At the HSE06 level, YSc2AlN4 (No. 166) (at p = 9 GPa) (remark: without LO-TO splitting) shows a maximum zone-center phonon frequency (no LO-TO splitting) of 733 1/cm.